[r2SCAN] Mg2Pd3AgCd2 in P4/mmm, #123: magnetic moment = 0.00 μB/atom
[PBEsol] LaPt3Be2 in P6/mmm, #191: magnetic moment = 0.00 μB/atom